Calculated properties

With LAK on r2SCAN geometries, we obtain for a Zn atom (bonded to 4 O; 3.77 Å from the defect) at an O vacancy (charge 0; the missing O was bonded to 1 Ga and 2 Zn; nearest metals Zn at 1.3 Å, Ga at 1.6 Å, Ga at 2.8 Å, Zn at 2.9 Å and Zn at 3.4 Å) in amorphous In-Ga-Zn oxide (In:Ga:Zn = 1:3:6) (remark: such values missed their lab check; a learned potential made the glass; the sign means little, as η is near 1) a ⁶⁷Zn quadrupole coupling C_Q (eQV_zz/h) of 18.1 MHz. With HSE06 band edges on the r2SCAN+rVV10 line-up, we obtain for a short-circuited TiN(111)/Al0.67Sc0.33N(0001)/TiN(111) capacitor with a wurtzite film and Ti-terminated electrodes (8 cation planes thick, ordered alloy with zigzag chains of the rarer cation, rock-salt TiN strained to fit the film, single domain, with 1/3 O added for each outermost cation at its top interface, polarized away from the top interface) (remark: this method missed its lab check; the electrode is strained by up to 5.6%; an interface reacted; sensitive to spin; carriers spilled into the film in r2SCAN+rVV10, so barriers and fields reflect a pinned band edge, not the interface) an electron barrier height for polarization directed away from the interface of 0.12 eV, a Schottky barrier for electrons ΦBn (P toward the contact) of 2.14 eV, a p-type Schottky barrier with polarisation pointing away from the interface of 4.24 eV and a φBp at the interface where P points from the film into the electrode of 2.22 eV. With PBEsol ΔSCF on r2SCAN+rVV10 geometries, we obtain for an O atom (in C2H6GaO3; bonded to O and C) of the adsorbed product of the step O-GaMe2* + O3 → O-GaMe(OOOMe)* (earlier: GaMe3 binds at O-H and loses Me as CH4) on hydroxylated β-Ga2O3(010) (5.8 terminal OH/nm², 5.8 bridging OH/nm²) (adsorbed at a surface density of 0.73 × 10¹⁴ per cm²) (remark: its lab check passed, but had no case like this; the product may have lower forms; less sure, as electrons probably drifted into a level that the hole pulls down) an O 1s binding energy (referenced to the vacuum level of the adsorbate-free surface, calibrated to one measured line) of 538.82 eV and an O 1s relative binding energy (substrate line set to zero) of 3.05 eV. With r2SCAN-D4//ωB97X-D3(BJ), we obtain for the gas-phase dissociative ionization e⁻ + CoCp(C4H6) → Co(C4H6)⁺ + Cp + 2 e⁻ (ligand: butadiene) (remark: not checked against measurements) a thermochemical threshold at 0 K of 10.80 eV. With r2SCAN ΔSCF on r2SCAN+rVV10 geometries, we obtain for an O atom (in C2CoNO3; bonded to C; one of 2 alike) of the adsorbed product of the step Co(CO)3(NO) → Co(CO)2(NO)* + CO on β-Si3N4(0001) surface with 6.0 NH2 and 6.0 NH groups per nm² (adsorbed at a surface density of 0.67 × 10¹⁴ per cm²) (remark: not checked against measurements; the product may have lower forms) an initial-state component of the O 1s binding energy shift with respect to O bound to C in gaseous Co(CO)3(NO) of -1.75 eV. Calculations on Cu on Zn's site next to S on O's site in wurtzite ZnO (P63mc) (charge +1, spin 1, about Cs symmetry, nucleus: Zn with 4 O at 1.94 to 2.03 Å, 3.03 Å from the atom with the most spin) with r2SCAN on HSE06 geometries (remark: another electronic state than HSE06's; the isotropic part lacks core polarization) yield an a_iso(⁶⁷Zn) of -3.79 MHz and a ⁶⁷Zn anisotropic hyperfine constant b (A∥ = a + 2b) of 0.51 MHz. With DFT-r2SCAN, we obtain for Si_Ga-Li_Ga in GaN (charge 0, Cs symmetry, local vibrational mode: the 10th highest of 11, in a phonon gap) (remark: its lab check passed, but had no case like this) an ω_harm of 399 cm⁻¹ and a vibrational frequency in the harmonic approximation with lithium-6 rather than lithium-7 in the defect centre of 408 cm⁻¹. With rev-vdW-DF2, we obtain for an interstitial O atom beneath the Pd(111) surface (weakest-bound of 3 O_ads per cell (5.0 nm⁻²) taken to its lowest-energy O_sub site ≤ 2.15 Å deep, the rest remaining O_ads) (remark: this method missed its lab check on pure metals) an energy relative to the O adatom of 1.05 eV. Calculations on the bond-breaking step NH3* → NH2* + hydrogen adatom on ruthenium (0001) with a preadsorbed PF3 density of 2.9 nm⁻² (lateral cell area: 1.02 nm²) with harmonic transition-state theory on rev-vdW-DF2 (remark: this method missed its lab check on clean surfaces' barriers; any barrier to entering the layer is left out) yield a log10 of the unblocked reaction probability per gas-surface encounter at 300 °C (no blocking by the layer) of -1.6. Calculations on N_O near the a-SiO2/a-InGaZnO4 interface (a-InGaZnO4 side of interface 1, d = 1.3 Å) with DFT-r2SCAN (remark: one site in one model; one charge is only metastable; the glass itself may hold the carrier; includes a wider rearrangement of the stack; a lower state of another sort isn't counted; an unsure charge correction; its depth differs with its charge; the same calculation in HSE06 missed its lab check) yield a thermodynamic charge-state transition energy (+7/+5) measured from the valence band top of amorphous InGaZnO4 of -0.38 eV. Calculations on ZnS in the cubic F-43m structure with 3.12% of the S atoms replaced by Cl (8.0×10²⁰ cm⁻³) (without spin-orbit coupling, periodic arrangement of neutral dopant atoms, undoped bulk r2SCAN cell dimensions) with LAK on r2SCAN geometries (remark: not checked against measurements) yield a Fermi level relative to the conduction band minimum in the rigid-band model of the undoped host with the same number of electrons of 0.923 eV and a Fermi-level DOS of the undoped crystal in the rigid-band approximation (RBA) at the same electron density n of 3.3e+21 per eV per cm³. Calculations on diffusion of the interstitial F along the (112)[1-10] symmetric tilt grain boundary in θ-CuAl2 with DFT-PBEsol (remark: not checked against measurements) yield a diffusion barrier along [1-10] of 1.39 eV, a diffusion barrier along [11-1] of 1.38 eV, a lowest-direction migration energy relative to bulk of 1.14 eV and a migration barrier in the easiest direction minus the bulk's, plus the segregation energy of 0.88 eV. Calculations on an ordered monolayer of the silanetriol C4H12O3Si (O-H* + R-Si(OH)3 → O-Si(OH)2R* + H2O, R = butyl) on hydroxylated monoclinic HfO2(-111), with 2.3 terminal OH and 2.3 bridging OH per nm² (4.58 molecules per nm², 2 per cell) with optB88-vdW on rev-vdW-DF2 geometries (remark: this kind of calculation missed its lab check; such changes were mostly too negative; the silanes aren't cross-linked) yield a change in work function after coating, taken as the vacuum-level step with band bending neglected of -1.00 eV. With r2SCAN ΔSCF on r2SCAN+rVV10 geometries, we obtain for a surface Mo atom (bonded to 2 H and 10 Mo, and to 2 C of the adsorbate; level with the adsorbate-free surface's top heavy atom) beside reacted SiH3(NEt2) (split into C4H11NSi (on Mo) and 2 × H (on Mo)) on pristine Mo(110) (adsorbed at a surface density of 0.89 × 10¹⁴ per cm²) (remark: its lab check passed, but had no case like this; other products may be lower) a binding energy of the Mo 3d5/2 photoemission line (zero at the Fermi level, calibrated using one measured line) of 227.93 eV, a Mo 3d5/2 relative binding energy (substrate line set to zero) of 0.03 eV, a Mo 3d5/2 initial-state shift vs. the substrate line of 0.22 eV and a core-hole screening contribution to the Mo 3d5/2 BE shift relative to the substrate signal of -0.19 eV. Calculations on the aqueous conversion of [Hf(C3H4O3)(OH)4]²⁻ (distorted octahedral, singlet, ligand bound by 1 alcohol O and 1 carboxyl O) to [Hf(C3H5O3)(OH)5]²⁻ (octahedral, singlet, ligand bound by 1 carboxyl O, protonated at alcohol O) (balanced by liquid water; ligand, in any protonation state: L-lactate) with ωB97M-V/SMD//B3LYP-D4 with no outer waters (remark: not checked against measurements) yield a standard Gibbs energy change at 25 °C of 29.5 kJ mol⁻¹. Calculations on one Na atom on free-standing monolayer 1H-MoS2 with two S vacancies, one in each face and as close as they can be, at 6% biaxial tension with rev-vdW-DF2 on r2SCAN+rVV10 geometries (remark: the same calculation in r2SCAN+rVV10 missed its lab check; the highest hop lies on one face, not in the crossing) yield a relative energy of the permeation transition state (reference: isolated atom) of -0.79 eV and a transition-state energy for passing through the sheet, relative to an adatom on the pristine sheet of 1.24 eV.